DFT results

With HISS, we obtain for a Ga dangling bond (backed by three N) near the interface of SiO2 on the polar faces of Al0.25Ga0.75N (0.6 Å into the Al0.25Ga0.75N from interface 1, the metal face, (0001), of Al0.25Ga0.75N against SiO2, total charge 0, reaction: Ga• + HCl → Ga-Cl + H) (remark: one path at one site in one model; not checked against measurements) a ΔE of reaction, isolated reactants to isolated products of -0.09 eV. Calculations on a Ga dangling bond back-bonded to three N atoms near the interface of Si₃N₄ on the polar faces of GaN (0.6 Å into the GaN from interface 1, the Ga face, (0001), of GaN against Si3N4, total charge 0, reaction: Ga• + HF → Ga-F + H) with LC-ωPBE (remark: one path at one site in one model; an end point may not be fully relaxed; not checked against measurements) yield a ΔE of reaction, isolated reactants to isolated products of 0.06 eV. Calculations on a Ge dangling-bond centre with two Ge and one Si neighbours near the interface of SiO₂ and relaxed Si₀.₂₅Ge₀.₇₅(001) (0.5 Å into the Si0.25Ge0.75 from interface 2, total charge 0, reaction: Ge• + HCl → Ge-Cl + H) with RPBE (remark: one path at one site in one model; not checked against measurements) yield a ΔE of reaction, isolated reactants to isolated products of 1.76 eV.